{"formula": "ordered Al0.5In0.5Cu", "sg": "P2/m", "xc": "SevenNet-l3i5 (machine-learned potential)", "remark": "doubtful: it relaxed to a cell whose proportions differ from the given one's by over 8%", "shear modulus (Hill average) [GPa]": 22.85, "Young's modulus (Hill average) [GPa]": 63.23, "Poisson's ratio (Hill average)": 0.384, "longitudinal speed of sound in a polycrystal [km/s]": 4.122, "transverse speed of sound in a polycrystal [km/s]": 1.791, "elastic Debye temperature [K]": 240.7}
{"formula": "KYS2", "sg": "R-3m", "xc": "PBE", "energy of formation [eV per atom]": -1.9}
{"formula": "ScTeCl", "case": "sheet, +1% uniaxial strain along a shortest lattice vector", "xc": "PW91", "electron affinity [eV]": 5.0}
{"formula": "NaYMn2O6", "sg": "P-6m2", "xc": "PBE", "density [g/cm³]": 4.647, "mean distance to the nearest neighbour [Å]": 2.039, "lattice constant a [Å]": 5.206, "lattice constant c [Å]": 4.837, "mean distance from the Na site to its 12 nearest neighbours [Å]": 2.740}
{"formula": "WTiO4", "sg": "Cmmm", "case": "under uniaxial strain of +0.8% in the [010] direction", "xc": "PBEsol", "lattice constant a [Å]": 6.634, "lattice constant b [Å]": 6.914, "lattice constant c [Å]": 2.831, "density [g/cm³]": 7.564, "mean distance to the nearest neighbour [Å]": 1.976, "shortest distance from W to its first shell of neighbours [Å]": 1.957}
{"formula": "TaNbTe5", "sg": "Pm", "xc": "PET-OMAD-S (machine-learned potential)", "lowest optical phonon at the zone centre (negative if imaginary) [cm⁻¹]": 18.23}
{"formula": "Li6SbFe5O12", "sg": "C2", "xc": "PBE+U", "net moment [μB per atom]": 0.2}
{"formula": "RuCoNi2Si8", "sg": "Cmmm", "case": "(001)-plane biaxial strain: +1.5%", "xc": "GFN1-xTB (tight binding)", "energy relative to the unstrained cell [meV/atom]": 2.539, "mean in-plane stress, positive in tension [GPa]": 1.712}
{"formula": "ZrO2", "sg": "P42/nmc", "xc": "GW (G₀W₀@PBE)", "calculated smallest direct gap [eV]": 5.627, "experimental value": "ZrO2 (tetragonal, P42/nmc): smallest direct gap 5.87 eV (film, nanostructure, 5 nm layers in Al2O3 nanolaminate, Al2O3 absorption subtracted, optical transmission and reflection)"}
{"formula": "ordered Si0.25Ge0.75O2", "sg": "Immm", "case": "(001)-plane biaxial strain: -3%", "xc": "PBE", "lattice constant a [Å]": 5.538, "lattice constant b [Å]": 6.057, "lattice constant c [Å]": 6.324, "density [g/cm³]": 5.854, "mean distance to the nearest neighbour [Å]": 1.806, "shortest distance from O to its first shell of neighbours [Å]": 1.781}
{"formula": "CdMnSe2", "sg": "Cm", "case": "under uniaxial strain of +1.5% in the [001] direction", "xc": "PBEsol", "lattice constant a [Å]": 7.190, "lattice constant b [Å]": 4.180, "lattice constant c [Å]": 7.348, "density [g/cm³]": 5.210, "mean distance to the nearest neighbour [Å]": 2.521, "shortest distance from Cd to its first shell of neighbours [Å]": 2.615}
{"formula": "wurtzite ZnS", "case": "(0001)-plane biaxial strain: -1%", "xc": "PBE0@PBE", "calculated band gap [eV]": 4.1, "experimental value": "unstrained ZnS (2H, P63mc): band gap 3.91 eV (2 K, gap at Gamma)"}
{"formula": "HfWTi2O8", "sg": "Cmmm", "case": "under uniaxial strain of -1% in the [100] direction", "xc": "PBEsol", "remark": "doubtful", "volume [Å³ per atom]": 11}
{"formula": "NiW2", "sg": "Fm-3m", "xc": "PBEsol", "volume [Å³ per atom]": 16}
{"formula": "CdGeSb2Te5", "sg": "P3m1", "case": "+2% biaxial strain in the (0001) plane, other dimensions held", "xc": "rev-vdW-DF2", "mean distance to the nearest neighbour [Å]": 3.045, "shortest distance from Cd to its first shell of neighbours [Å]": 3.058, "longest distance from Cd to its first shell of neighbours [Å]": 3.071}
{"formula": "Nb2MnFe", "sg": "P4/mmm", "xc": "WC", "density of states within about 0.2 eV of the Fermi level [states/eV per atom]": 0.796, "spin polarisation near the Fermi level [%]": 50.13, "largest spin moment on one atom [μB]": 1.153}